Calculated properties

A neutral Ge atom on Ga's site in H:GaP(001)-2×2 (dimers with one H each, 1.18 nm² simulation cell) was studied in r²SCAN+rVV10, where its mean Ge–host bond length d_avg at a site in the second atomic layer equals 2.46 Å, its average Ge bond length to host neighbours, 4th atomic layer equals 2.47 Å, its average bond length between a Ge atom in the sixth atomic layer and its host neighbors equals 2.41 Å, its mean length of the Ge atom's bonds to the host (in the eighth atomic layer) equals 2.42 Å and its mean length of the Ge atom's bonds to the host (in the tenth atomic layer) equals 2.41 Å.